Simulation summary

r2SCAN run on RaCe2MnS5 [I4/mcm] finished: spin splitting between the valence band edges = 0.85 eV, opposite-spin conduction band edge above the CBM = 0.32 eV
r²SCAN+U run on CoLaPbSbO6 [#7] finished: electric field gradient V_zz at Pb = -11.8 ×10²¹ V/m², EFG asymmetry parameter η at the Pb site = 0.68, electric field gradient V_zz at La = -11.2 ×10²¹ V/m², EFG asymmetry parameter η at the La site = 0.30, modulus of the lanthanum nuclear quadrupole coupling e²Qq/h = 56.0 MHz, highest La NQR frequency = 11.9 MHz
r2SCAN run on Ti2ZnSrO6 [#15] finished: band gap pressure coefficient = 4.8 meV/GPa, calculated band gap volume deformation potential = -0.43 eV, calculated logarithmic volume derivative of the minimum direct bandgap = -0.24 eV, inverse volume compressibility = 90.0 GPa
r2SCAN run on NpAgLiO5 [#15] finished: magnitude of m_s(Ag) with SOC = 0.29 μ_B